formula  space group  system  functional  electron work function [eV]
NbPtSi  Pnma  (110) surface, 8.2 Å film  DFT-PBEsol  4.42
YRh2Ga2  -  (100) film, about 8 Å thick (on the ordered crystal's own axes)  OFR2  3.98
AgBaSi  -  thin (11-20)-oriented layer, roughly 11 angstroms thick, using the ordered phase's crystallographic axes, outermost silver atoms replaced by zinc  vdW-DF3-opt1  3.27
CuPdV3  I4mm  (110) face, thickness t = 6.4 Å  r2SCAN+SOC  4.67
Sn2IrLa6  P-62m  (10-10) face, thickness t = 7.3 Å  HISS  2.59
Ni2PtSi4  R-3m  (11-20) face, thickness t = 5.5 Å  DFT-r2SCAN  4.98
LaPdCuGa  R3m  (11-20) surface, 4.3 Å film  DFT-PBEsol  3.90
BiZrHfSb  -  thin (11-20)-oriented layer, ~10 Å thick  HSE03  3.94
PdScSi  P-6m2  (11-20) face, thickness t = 4.2 Å  DFT-HSE06  3.90
SrBa  P-3m1  (10-10) face, thickness t = 14.7 Å  DFT-r2SCAN  2.37
Ba6Pt2Au  P-31m  (10-10) surface, 6.8 Å film  WC  1.21
MgTaGe  -  (001) film, about 14 Å thick (on the ordered crystal's own axes)  HISS  4.11